Crystal, Symmetry, System, Theory, Remark, Electron effective mass m* [m₀]
InScAl2Sb4, "Pmm2, #25", -, revPBE, -, 0.20
SnMgO2, P21/m, -, LDA, -, 0.64
YScSi2O7, "C2/m, #12", C2 order with 67% unlike pairs, PBE, -, 2.14
KScZr2O6, Amm2, on the lattice of KScTi2O6, PBEsol, doubtful, 1.55